We ran HSE06 on a neutral oxygen vacancy (VO) in Cs2TeO2F4 [No. 12] (pure-element reservoirs, 36-atom supercell) (remark: doubtful: it includes the strain energy of another functional's geometry) and found that its energy of formation is 0.64 eV. When substitutional iron on the palladium site (FePd) in SrPd3CuB [No. 191] (1 out of 18) is calculated with HSE06 (remark: doubtful: it includes the strain energy of another functional's geometry), the substitution energy E_sub is 1.67 eV. When substitutional iridium on the cobalt site (IrCo) (site 3 of 5) in RuCo [No. 156] (20% Ir doping) is calculated with optB88-vdW, the density of electronic states g(E) within roughly 0.4 eV on either side of the Fermi level is 1.153 states/eV per atom, the spin polarization around the Fermi energy is -8.35 %, the total magnetization of the cell is 4.836 μB and the largest local spin magnetic moment μ_spin is 1.441 μB. We ran MS0 on a neutral tantalum vacancy (Vac(Ta)) in VTaO4 [No. 12] (cell size N_atoms = 36) and found that its total magnetization of the cell is 7 μB and its largest local spin magnetic moment μ_spin is 1.685 μB.